DFT results

1. orthorhombic Ta<sub>3</sub>B<sub>4</sub> (space group Immm): AM05 DOS near E<sub>F</sub> (about ±0.4 eV) 0.265 states/eV per atom
2. ScCu2N2I (space group P-6m2): LAK DOS near E<sub>F</sub> (about ±0.4 eV) 0.741 states/eV per atom
3. RuVCN (space group P3m1): r²SCAN DOS near E<sub>F</sub> (about ±0.4 eV) 0.528 states/eV per atom
4. monoclinic ordered AuMg<sub>0.5</sub>Zn<sub>0.5</sub>Pt<sub>4</sub> (space group Cm): GGA-PBEsol DOS near E<sub>F</sub> (about ±0.4 eV) 0.715 states/eV per atom, energy of mixing ΔE<sub>mix</sub> (reference states: AuMgPt<sub>4</sub> and AuZnPt<sub>4</sub>, both in space group P-6) 0.108 meV per atom
5. monoclinic MoSi<sub>3</sub>C<sub>4</sub> (space group Cm), neutral antisite silicon on the carbon sublattice (Si<sub>C</sub>) (site 8 of 8), 32-atom cell: r²SCAN DOS near E<sub>F</sub> (about ±0.4 eV) 0.183 states/eV per atom
6. trigonal TaWMo<sub>3</sub>P<sub>5</sub> (space group P3m1), neutral antisite molybdenum on the phosphorus sublattice (Mo<sub>P</sub>) (site 4 of 5), 30-atom cell: GGA-PBEsol DOS near E<sub>F</sub> (about ±0.4 eV) 0.406 states/eV per atom
7. monoclinic Pt<sub>3</sub>Pd<sub>2</sub>Ni<sub>3</sub>Si<sub>4</sub> (space group Pm): DFT-LDA DOS near E<sub>F</sub> (about ±0.4 eV) 0.222 states/eV per atom
8. LiPtF6 (space group R-3): rev-vdW-DF2 DOS near E<sub>F</sub> (about ±0.4 eV) 0.598 states/eV per atom
9. cubic Cu<sub>4</sub>SnN<sub>4</sub> (space group P-43m): GGA-PBE DOS near E<sub>F</sub> (about ±0.4 eV) 0.741 states/eV per atom, G<sub>Hill</sub> 49.63 GPa, isotropic Young's modulus in the Voigt–Reuss–Hill (VRH) scheme 132.8 GPa, elastic stiffness c11 209.7 GPa, elastic stiffness c12 99.99 GPa, elastic stiffness c44 46.44 GPa
10. trigonal Ga<sub>3</sub>AsSb<sub>2</sub> (space group P3m1), neutral interstitial oxygen (O<sub>i</sub>), under +3% of biaxial strain in the (0001) plane ({111} on the underlying cubic axes), 24-atom cell: rSCAN (remark: doubtful) DOS near E<sub>F</sub> (about ±0.4 eV) 0.030 states/eV per atom
11. trigonal TaWS<sub>3</sub>Se (space group P3m1), antimony on the sulfur site (Sb<sub>S</sub>) (site 3 of 6), 5.56% Sb: rSCAN DOS near E<sub>F</sub> (about ±0.4 eV) 0.338 states/eV per atom
12. C15 CaAl2 (space group Fd-3m): DFT-LDA DOS near E<sub>F</sub> (about ±0.4 eV) 0.522 states/eV per atom
13. monoclinic Ir<sub>2</sub>PdNiGe<sub>4</sub> (space group Pm): r²SCAN DOS near E<sub>F</sub> (about ±0.4 eV) 0.253 states/eV per atom
14. orthorhombic YbBiSb (space group Amm2): r²SCAN DOS near E<sub>F</sub> (about ±0.4 eV) 1.198 states/eV per atom
15. tetragonal Ba<sub>2</sub>Pb<sub>2</sub>Zr<sub>3</sub>NbO<sub>12</sub> (space group I4mm): GGA-PBE (remark: doubtful) DOS near E<sub>F</sub> (about ±0.4 eV) 0.193 states/eV per atom
16. triclinic Hf<sub>3</sub>Zr<sub>4</sub>ON<sub>6</sub> (space group P1), far pair: r²SCAN DOS near E<sub>F</sub> (about ±0.4 eV) 0.313 states/eV per atom